Computed values

formula  space group  case  method  result
monoclinic cadmium tetraphosphide (CdP$_{4}$)  P2$_{1}$/c  -  DFT (PBEsol)  formation enthalpy -0.08 eV atom⁻¹
tetragonal Cu$_{2}$CdO$_{4}$  I4$_{1}$/a  -  HSE06 hybrid DFT  calculated direct gap E$_{g}$^dir 1.76 eV
cubic Mg$_{2}$AuGa  Fm$\bar{3}$m  neutral magnesium vacancy  r2SCAN meta-GGA  M$_{tot}$(with vacancy) − M$_{tot}$(pristine) 0.00 μB
orthorhombic HoCoSi$_{2}$  Cmcm  -  r2SCAN meta-GGA  bulk elastic modulus 137 GPa